Simulation summary

Crystal & Space group & Case & Theory & Remark & ε(0) & measured \\
\hline
R-niobium pentoxide & - & shear strain of +3.6% between the [010] and [001] directions & DFT-r2SCAN & - & 21.7 & unstrained Nb2O5 (amorphous): static permittivity 40 \\
La2Br4ICl & Amm2, #38 & shear strain of +1.2% between the [010] and [100] directions & DFT-PBEsol & - & 8.7 & - \\
BaPbF4 & P4/mmm, #123 & - & SG4 & - & 39.7 & - \\
Sr2Hf3S8 & C2/m & - & DFT-r2SCAN & - & 17.6 & - \\
scandium disilicate & P2_1/c, #14 & - & DFT-PBEsol & - & 11.1 & - \\
CdB2O4 & Cccm & +0.8% uniaxial strain along [100] & DFT-r2SCAN & - & 10.2 & - \\
FrLuS2 & P63/mmc & - & DFT-PBEsol & - & 13.3 & - \\
pyrite-type silica & - & - & DFT-r2SCAN & - & 14.3 & SiO2 (amorphous, vitreous silica): static permittivity 3.75 \\
Rb2TeCl4I2 & I4/m, #87 & - & DFT-r2SCAN & - & 7.3 & - \\
Sr3Ca3SiS8 & R-3m, #166 & - & DFT-PBEsol & doubtful & 11.0 & - \\
Cs2RbRhF6 & R-3, #148 & - & DFT-r2SCAN & doubtful & 7.3 & - \\
CaAl2ZrO6 & R3, #146 & - & DFT-r2SCAN & - & 14.9 & - \\
SrMgO2 & P3_121, #152 & - & DFT-PBEsol & - & 12.7 & - \\
YCuO2 & C2/m & - & DFT-r2SCAN & - & 10.3 & - \\
ordered Ba0.5Sr0.5C2 & P-1, #2 & - & DFT-PBEsol & - & 10.0 & - \\
CsAgC2 & P4_2/mmc, #131 & - & DFT-r2SCAN & - & 5.8 & - \\